SrNbO3 [P4/mbm]; hybrid DFT (HSE06) (remark: doubtful: it includes the strain energy of another functional's geometry); energy relative to the I4/mcm structure -5.19 meV/atom
cobalt digermanide (CoGe2) [Fm-3m, no. 225]; hybrid DFT (HSE06) (remark: doubtful: it includes the strain energy of another functional's geometry); energy relative to the I4/mcm structure -55.73 meV/atom